PBEsol run on LiBa2PtO6 (P4/mmm), P4/mmm ordering, 33% unlike pairs finished: average volume per atom = 13.0 Å³ per atom